DFT results

isolated system of one neutral neon atom and one neutral copper atom, vs. Ecm, classical scattering on the repulsive part of V(r), lowest state found
functional: scalar-relativistic r²SCAN
remark: not checked against measurements
diffusion cross section at 100 eV: 2.57 Å²
diffusion cross section at 300 eV: 1.47 Å²
diffusion cross section at 1000 eV: 0.697 Å²
diffusion cross section at 3000 eV: 0.323 Å²